Relaxed structures from a DFT study of In on Sn's site next to In on Sn's site in SnO2 (P42/mnm)

They can include metastable forms, forms that only their symmetry keeps from distorting, and reference structures, such as a clean host or a free molecule. Many lattices were held, and may come from another functional. Learned potentials proposed many of the starting structures, and made any amorphous part.

A supercell with the defect (2 In, 80 O and 38 Sn atoms, charge -1, net moment 1 μB), relaxed in HSE06:
120
Lattice="9.5191 -4.7596 -6.4013 -4.7596 -9.5191 6.4013 -9.5191 4.7596 -6.4013" pbc="T T T"
O 0.921 -0.915 -11.105
O -1.436 -1.464 -9.611
O -3.323 1.475 -9.588
O 1.434 -3.314 -9.541
O -3.841 -5.68 -8.007
O -0.928 -3.848 -7.995
O 3.845 -3.85 -8.004
Sn -2.365 -2.393 -8.002
Sn 2.374 -2.368 -8.013
O -3.816 -0.932 -8.018
O 0.898 -0.888 -7.993
O -5.681 0.911 -7.995
O -8.094 1.453 -6.462
O -3.254 -8.031 -6.39
O -1.442 -6.19 -6.404
O 3.305 -6.223 -6.402
Sn -4.76 -4.764 -6.402
Sn 0.017 -4.758 -6.405
Sn 4.762 -4.759 -6.405
O -3.295 -3.316 -6.406
O 1.461 -3.295 -6.401
O 6.222 -3.301 -6.402
O -6.2 -1.483 -6.414
O -1.447 -1.468 -6.404
Sn -4.729 -0.035 -6.41
O -3.31 1.463 -6.404
O -0.921 -8.583 -4.793
O 3.845 -8.587 -4.802
Sn 7.124 -7.152 -4.809
Sn -7.149 -7.13 -4.794
Sn -2.37 -7.12 -4.809
Sn 2.382 -7.145 -4.803
O -3.839 -5.676 -4.795
O 0.93 -5.689 -4.803
O 5.675 -5.681 -4.794
O -5.682 -3.84 -4.803
O -0.91 -3.847 -4.801
O 3.839 -3.838 -4.809
Sn -7.131 -2.374 -4.803
Sn -2.363 -2.403 -4.798
Sn 2.386 -2.377 -4.804
O -3.795 -0.964 -4.805
O -8.582 -0.916 -4.804
O 0.928 -0.921 -4.806
O -5.604 0.807 -4.804
In -7.036 2.281 -4.805
O -5.716 -8.562 -4.721
Sn -0.008 -9.523 -3.197
Sn 4.754 -9.519 -3.203
O -3.298 -8.074 -3.206
O 1.461 -8.071 -3.205
O 6.219 -8.064 -3.2
O -6.232 -6.199 -3.188
O -1.46 -6.214 -3.203
O 3.302 -6.222 -3.201
Sn -4.764 -4.756 -3.198
Sn 0.016 -4.766 -3.202
Sn 4.746 -4.75 -3.198
Sn -9.526 -4.75 -3.206
O -8.059 -3.301 -3.21
O -3.3 -3.317 -3.193
O 1.477 -3.321 -3.218
O -6.2 -1.483 -3.192
O -1.453 -1.476 -3.204
O -10.97 -1.442 -3.201
Sn -9.505 0.008 -3.198
Sn -4.728 -0.034 -3.196
O -3.329 1.476 -3.209
O -1.441 -10.945 -3.139
Sn -4.843 -9.432 -3.127
O 0.929 -0.92 -1.672
Sn 2.368 -11.883 -1.614
O 0.937 -10.418 -1.588
O -0.907 -8.569 -1.592
O 3.838 -8.599 -1.601
Sn -7.173 -7.105 -1.591
Sn -2.372 -7.134 -1.598
Sn 2.375 -7.149 -1.603
O -3.849 -5.699 -1.603
O 0.914 -5.707 -1.606
O -8.594 -5.648 -1.606
O -0.936 -3.868 -1.617
O -10.422 -3.803 -1.617
O -5.688 -3.844 -1.598
Sn -11.894 -2.372 -1.598
Sn -7.144 -2.389 -1.599
Sn -2.363 -2.394 -1.595
Sn 2.362 -2.359 -1.602
O -8.597 -0.939 -1.596
O -3.822 -0.935 -1.592
O -5.719 -8.556 -1.538
In 4.685 -14.201 -0.056
O -10.973 -6.179 -0.06
O -1.459 -10.969 -0.001
O 3.306 -10.981 0.001
Sn -4.757 -9.517 0.021
Sn -0.004 -9.511 0
O -3.3 -8.051 0.003
O 1.46 -8.063 0.006
O -6.235 -6.199 0.009
O -1.456 -6.203 0.002
Sn -9.546 -4.752 -0.003
Sn -4.766 -4.767 0
Sn 0.011 -4.745 -0.005
O -8.063 -3.309 0.003
O -3.318 -3.326 -0.005
O -1.476 -1.511 0.016
O 0.922 -10.433 1.597
O -5.688 -8.591 1.595
O -0.921 -8.585 1.595
Sn -7.156 -7.137 1.601
Sn -2.374 -7.124 1.603
O -8.615 -5.681 1.593
O -3.843 -5.681 1.601
O -0.924 -3.842 1.605
O -1.437 -10.985 3.184
Sn -4.757 -9.516 3.195
O -3.292 -8.044 3.19
O -6.248 -6.177 3.181
O -5.73 -8.541 4.684
